Computed values

β-Si3N4(0001) with 6.0 OH and 6.0 NH per nm², reaction O-H* + Hf(NO3)4 → O-Hf(NO3)3* + HNO3, 1.50 nm² cell
functional: optB88-vdW//r2SCAN+rVV10
remark: r2SCAN+rVV10 missed its lab check on barriers; the slab has a lower form
transition-state energy (relative to the separated reactants): -0.78 eV

bare (0001) face of ruthenium, reaction [C6H17NSi2]H* + Ru(EtCp)2 → [C6H17NSi2]Ru(EtCp)* + EtCpH (Ru(EtCp)2 = bis(ethylcyclopentadienyl)ruthenium) at a full inhibitor layer of hexamethyldisilazane (bound by SiMe3(NHSiMe3) → Si2C6H18N* + ½ H2; 1.9 per nm²), less one molecule per cell,, 1.57 nm² cell
functional: rev-vdW-DF2//r2SCAN+rVV10
remark: not checked against measurements; other bonds change too
transition-state energy (relative to the separated reactants): 1.63 eV
reaction energy (from the separated reactants to the adsorbed products): 1.16 eV
reaction energy (from the separated reactants to the separated products): 2.15 eV

bare Cu(111), reaction MoO2Cl2 → MoO2Cl* + Cl* at a full inhibitor layer of acetic acid (bound by AcOH → C2H3O2* + ½ H2; 6.7 per nm²), 1.48 nm² cell
functional: r2SCAN+rVV10
remark: not checked against measurements; from a constrained structure, not a true saddle; the inhibitors move aside, over an unknown barrier; the top may be a constrained point on the way into the layer
transition-state energy (relative to the separated reactants): -0.05 eV
shift of the transition-state energy by the inhibitor (inhibited less uninhibited surface, each at its best site): 1.31 eV

amorphous phase of SrTiO₃, reaction Ti-O + H2O → Ti-OH + H-O of one molecule with one Ti-O bond, at one 1.8 Å bond picked for a low transition state, with the attacked Ti bonded to 5 O, and the leaving O to 1 Ti and 3 Sr at angles of 100°, 100° and 106° to the bond
functional: r2SCAN+rVV10
remark: barely checked against measurements; a learned potential made the glass; other bonds change too; probably about 0.2 eV too low, to judge by coupled cluster on molecules; the search is unsure in glasses with a metal; the attacked bond doesn't fully break; a higher saddle may lie on the way
transition-state energy (relative to the free gas and the empty glass): -0.64 eV

a-SiO₂ with a surface OH coverage of 4.1 per nm², reaction O-H* + HfCl4 → O-HfCl3* + HCl at a full inhibitor layer of butyltrihydroxysilane (bound by Si(nBu)(OH)3 + H* → SiC4H11O2* + H2O; 2.8 per nm²), less one molecule per cell,, 1.45 nm² cell
functional: r2SCAN+rVV10
remark: not checked against measurements; one patch of a glass that a learned potential made; the slab has a lower form; the top may be a constrained point on the way into the layer
transition-state energy (relative to the separated reactants): -1.08 eV
activation barrier (from the adsorbed state): 0.59 eV
shift of the transition-state energy by the inhibitor (inhibited less uninhibited surface, each at its best site): -0.35 eV

a-HfO₂ with a surface OH coverage of 6.7 per nm², reaction O-H* + Hf(MeCp)2Me(OMe) → O-Hf(MeCp)2(OMe)* + CH4 (Hf(MeCp)2Me(OMe) = methoxo(methyl)bis(methylcyclopentadienyl)hafnium) at a full inhibitor layer of aniline (bound by aniline + OH* → C6H6N* + H2O; 4.2 per nm²), 1.19 nm² cell
functional: r2SCAN+rVV10
remark: not checked against measurements; a surface atom is drawn up, over an unknown barrier; from a constrained structure, not a true saddle; one patch of a glass that a learned potential made
transition-state energy (relative to the separated reactants): 2.92 eV
activation barrier (from the adsorbed state): 3.72 eV
shift of the transition-state energy by the inhibitor (inhibited less uninhibited surface, each at its best site): 3.54 eV

a-SiO₂ (1 OH per 6 Si, Si₃₆O₇₅H₆ supercell), reaction Si-OH + HCl → Si-Cl + H2O of one molecule with one Si-OH bond, lowest found in a search over such bonds
functional: rev-vdW-DF2 on r2SCAN+rVV10 geometries
remark: barely checked against measurements; the glass is a bond-switching model; probably about 0.2 eV too low, to judge by coupled cluster on molecules
transition-state energy (relative to the free gas and the empty glass): 0.62 eV

a-TiO₂ with a surface OH coverage of 4.1 per nm², reaction O-H* + MoCl5 → O-MoCl4* + HCl at a full inhibitor layer of bis(dimethylamino)dimethylsilane (bound by SiMe2(NMe2)2 + H* → SiC4H12N* + C2H7N; 2.0 per nm²), less one molecule per cell,, 1.46 nm² cell
functional: r2SCAN+rVV10
remark: not checked against measurements; one patch of a glass that a learned potential made
transition-state energy (relative to the separated reactants): -0.48 eV
activation barrier (from the adsorbed state): 1.06 eV
shift of the transition-state energy by the inhibitor (inhibited less uninhibited surface, each at its best site): 0.50 eV
reaction energy (from the separated reactants to the adsorbed products): -1.37 eV
reaction energy (from the separated reactants to the separated products): -0.92 eV

bare (110) face of tungsten, reaction Mo(NMe2)4 → C8H23MoN4* + H* (by C-H scission; Mo(NMe2)4 = tetrakis(dimethylamido)molybdenum) at a full inhibitor layer of acetic acid (bound by AcOH → C2H3O2* + ½ H2; 7.4 per nm²), 1.48 nm² cell
functional: optB88-vdW//r2SCAN+rVV10
remark: not checked against measurements; from a constrained structure, not a true saddle; the inhibitors move aside, over an unknown barrier
transition-state energy (relative to the separated reactants): 4.27 eV
activation barrier (from the adsorbed state): 4.98 eV
shift of the transition-state energy by the inhibitor (inhibited less uninhibited surface, each at its best site): 7.91 eV

a-Al₂O₃ with a surface OH coverage of 7.2 per nm², reaction [C4H10O3P]* + Ru(tmm)(CO)3 → [C4H10O3P]Ru(tmm)(CO)2* + CO (Ru(tmm)(CO)3 = tricarbonyl(trimethylenemethane)ruthenium) at a full inhibitor layer of butylphosphonic acid (bound by BuPO3H2 + OH* → PC4H10O3* + H2O; 5.4 per nm²), less one molecule per cell,, 1.11 nm² cell
functional: HSE06-D3(BJ)//r2SCAN+rVV10
remark: not checked against measurements; one patch of a glass that a learned potential made; the reference layer relaxed to a lower form; the slab has a lower form
transition-state energy (relative to the separated reactants): 1.19 eV
activation barrier (from the adsorbed state): 1.77 eV
reaction energy (from the separated reactants to the adsorbed products): 1.02 eV
reaction energy (from the separated reactants to the separated products): 1.26 eV

OH-covered Cu₂O(100) (5.6 bridging OH per nm²), a model for native Cu oxide, reaction O-H* + Hf(NMe2)4 → O-Hf(NMe2)3* + HNMe2 (Hf(NMe2)4 = tetrakis(dimethylamido)hafnium) at a full inhibitor layer of butylphosphonic acid (bound by BuPO3H2 + OH* → PC4H10O3* + H2O; 5.6 per nm²), less one molecule per cell,, 1.43 nm² cell
functional: r2SCAN+rVV10
remark: not checked against measurements; a surface atom is drawn up, over an unknown barrier; from a constrained structure, not a true saddle; the reference layer relaxed to a lower form
transition-state energy (relative to the separated reactants): 5.88 eV
activation barrier (from the adsorbed state): 6.60 eV

bare (111) face of platinum, reaction Ru(tmm)(CO)3 → Ru(tmm)(CO)2* + CO* (Ru(tmm)(CO)3 = tricarbonyl(trimethylenemethane)ruthenium) at a full inhibitor layer of acetylacetone (enol) (bound by Hacac → C5H7O2* + ½ H2; 2.4 per nm²), less one molecule per cell,, 1.67 nm² cell
functional: optB88-vdW//r2SCAN+rVV10
remark: not checked against measurements
transition-state energy (relative to the separated reactants): -1.85 eV
activation barrier (from the adsorbed state): 0.23 eV
shift of the transition-state energy by the inhibitor (inhibited less uninhibited surface, each at its best site): 1.18 eV
reaction energy (from the separated reactants to the adsorbed products): -1.82 eV

amorphous SiCN:H with a hydrogen content of 39 at.% (simulation cell Si₃₆N₂₂C₂₈H₅₄), reaction Si-N + NH3 → Si-NH2 + H-N of one molecule with one Si-N bond, at one 1.77 Å bond picked for a low transition state, with the attacked Si bonded to 3 N and 1 C, and the leaving N to 3 Si at angles of 118° and 122° to the bond
functional: r2SCAN+rVV10
remark: barely checked against measurements; the glass is a bond-switching model; probably about 0.2 eV too low, to judge by coupled cluster on molecules
transition-state energy (relative to the free gas and the empty glass): 0.80 eV
activation barrier (from the molecule's lowest state beside the bond): 1.20 eV

pristine TiN(100), reaction [C4H9S]* + RuO4 → [C4H9S]ORuO3* at a full inhibitor layer of butanethiol (bound by BuSH → C4H9S* + ½ H2; 5.6 per nm²), 1.78 nm² cell
functional: optB88-vdW//r2SCAN+rVV10
remark: not checked against measurements; the reference layer relaxed to a lower form; the top may be a constrained point on the way into the layer
transition-state energy (relative to the separated reactants): 0.58 eV

disordered RuO2 layer on Ru(0001), with 3.8 OH per nm² (a model of ruthenium's native oxide), reaction WF6 → WF5* + F* (with further changes of bonds), 1.57 nm² cell
functional: rev-vdW-DF2//r2SCAN+rVV10
remark: r2SCAN+rVV10 missed its lab check on barriers; its electronic state is in doubt; one patch of a glass that a learned potential made
transition-state energy (relative to the separated reactants): -0.32 eV

silicon-rich amorphous SiN:H containing 13 at.% hydrogen (modeled as Si₅₂N₅₆H₁₆), reaction Si-N + HF → Si-F + H-N of one molecule with one Si-N bond, at one 1.78 Å bond picked for a low transition state, with the attacked Si bonded to 3 N and 1 Si, and the leaving N to 3 Si at angles of 103° and 113° to the bond
functional: r2SCAN on r2SCAN+rVV10 geometries
remark: barely checked against measurements; the glass is a bond-switching model; probably about 0.2 eV too low, to judge by coupled cluster on molecules; the attacked bond doesn't fully break
transition-state energy (relative to the free gas and the empty glass): -0.12 eV
activation barrier (from the molecule's lowest state beside the bond): 0.28 eV

wurtzite CoO(0001) with 5.7 bridging OH per nm² (a model of native cobalt oxide), reaction aniline → NHPh* + H* (by N-H scission), 1.40 nm² cell
functional: optB88-vdW//r2SCAN+rVV10
remark: r2SCAN+rVV10 missed its lab check on barriers; a lower path may exist; this method nearly closes the oxide's gap
transition-state energy (relative to the separated reactants): -0.70 eV

a-Ta₂O₅ with a surface OH coverage of 4.7 per nm², reaction Hf(NEtMe)4 → Hf(NEtMe)3* + NEtMe* (Hf(NEtMe)4 = tetrakis(ethylmethylamido)hafnium), 1.27 nm² cell
functional: r2SCAN+rVV10
remark: this method missed its lab check on barriers; one patch of a glass that a learned potential made; other bonds change too; the slab has a lower form
transition-state energy (relative to the separated reactants): -1.46 eV

a-SiOₓ (x = 1.5, Si₄₄O₆₆ model), reaction Si-O + H2O → Si-OH + H-O of one molecule with one Si-O bond, at one 1.6 Å bond picked as typical, with the attacked Si bonded to 4 O, and the leaving O to 2 Si at an angle of 156° to the bond
functional: r2SCAN+rVV10
remark: barely checked against measurements; the glass is a bond-switching model; probably about 0.2 eV too low, to judge by coupled cluster on molecules; the attacked bond doesn't fully break; a higher saddle may lie on the way
transition-state energy (relative to the free gas and the empty glass): 1.28 eV
activation barrier (from the molecule's lowest state beside the bond): 1.29 eV